Au₇Cu₂ (space group P6̄2m, hexagonal) by PET-OMAD-S (machine-learned potential) → frequency of the lowest Γ-point optical mode (negative values denote imaginary frequencies) 32.77 cm⁻¹
NbRu₂NiAl₂ (space group Amm2, orthorhombic) by PET-OMat-S (machine-learned potential) → frequency of the lowest Γ-point optical mode (negative values denote imaginary frequencies) 122.3 cm⁻¹
HfV₆Ge₆ (space group P6/mmm, hexagonal) by DFT-PBEsol → frequency of the lowest Γ-point optical mode (negative values denote imaginary frequencies) 100.0 cm⁻¹
Ba₄N₂HBr (space group R3̄m, rhombohedral) by PET-OMAD-S (machine-learned potential) → frequency of the lowest Γ-point optical mode (negative values denote imaginary frequencies) 25.56 cm⁻¹
Cr₂Pt₆B (space group Fm3̄m, cubic) by MACE-MPA-0 (machine-learned potential) → frequency of the lowest Γ-point optical mode (negative values denote imaginary frequencies) 51.14 cm⁻¹
FePd₃Cu (space group Cmcm, orthorhombic) by EAM (force field) → frequency of the lowest Γ-point optical mode (negative values denote imaginary frequencies) 86.95 cm⁻¹
Pt2Ni5Ga2 (space group C2/m) by DFT-PBEsol → frequency of the lowest Γ-point optical mode (negative values denote imaginary frequencies) 84.80 cm⁻¹
ordered CdS₀.₈Se₀.₂ (space group R3̄m, rhombohedral) by DFT-PBEsol → frequency of the lowest Γ-point optical mode (negative values denote imaginary frequencies) 34.19 cm⁻¹
WCoNi₂ (space group I4/mmm, tetragonal) by DFT-PBEsol → frequency of the lowest Γ-point optical mode (negative values denote imaginary frequencies) 167.4 cm⁻¹
In₂Sb₄Te₉ (space group Cm, monoclinic) by MACE-MPA-0+D3(BJ) (machine-learned potential) → frequency of the lowest Γ-point optical mode (negative values denote imaginary frequencies) 39.85 cm⁻¹
Sb₂SeTe₂ (space group C2/m, monoclinic) by SevenNet-l3i5+D3(BJ) (machine-learned potential) → frequency of the lowest Γ-point optical mode (negative values denote imaginary frequencies) 31.50 cm⁻¹
Ni₂Zr₂Ge₃ (space group Cmcm, orthorhombic) by MACE-MPA-0 (machine-learned potential) → frequency of the lowest Γ-point optical mode (negative values denote imaginary frequencies) 50.08 cm⁻¹
RuPdZnGa (space group F4̄3m, cubic) by DFT-PBEsol → frequency of the lowest Γ-point optical mode (negative values denote imaginary frequencies) 180.1 cm⁻¹
Ti₂WNi (space group P4/mmm, tetragonal) by DFT-PBEsol → frequency of the lowest Γ-point optical mode (negative values denote imaginary frequencies) 149.4 cm⁻¹
TlCdSbCl6 (space group P312) by PET-OMat-S (machine-learned potential) → frequency of the lowest Γ-point optical mode (negative values denote imaginary frequencies) 29.58 cm⁻¹
SnGeSe4 (space group P-42c) by PET-OMAD-S (machine-learned potential) → frequency of the lowest Γ-point optical mode (negative values denote imaginary frequencies) 32.24 cm⁻¹
Zr3CoNi2Al3 (space group P-62m) by PET-OMat-S (machine-learned potential) → frequency of the lowest Γ-point optical mode (negative values denote imaginary frequencies) 126.6 cm⁻¹
SrScCuTe3 (space group Cmcm) by DFT-PBEsol → frequency of the lowest Γ-point optical mode (negative values denote imaginary frequencies) 38.98 cm⁻¹
HgSnS (space group P2₁/m, monoclinic) by DFT-PBEsol → frequency of the lowest Γ-point optical mode (negative values denote imaginary frequencies) 29.38 cm⁻¹
ZrPdSn (space group Pnma) by DFT-PBEsol → frequency of the lowest Γ-point optical mode (negative values denote imaginary frequencies) 43.83 cm⁻¹
Al₆PAs₅ (space group C2, monoclinic) by MACE-MPA-0 (machine-learned potential) → frequency of the lowest Γ-point optical mode (negative values denote imaginary frequencies) 103.0 cm⁻¹
LiVTiSe₄ (space group Cm, monoclinic) by DFT-PBEsol → frequency of the lowest Γ-point optical mode (negative values denote imaginary frequencies) 82.18 cm⁻¹
Mg₅Ag₄Cu (space group P4/mmm, tetragonal) by DFT-PBEsol → frequency of the lowest Γ-point optical mode (negative values denote imaginary frequencies) 57.03 cm⁻¹
ordered Cs₁.₅Rb₀.₅KSb (space group P3m1, trigonal) by DFT-PBEsol → frequency of the lowest Γ-point optical mode (negative values denote imaginary frequencies) 30.40 cm⁻¹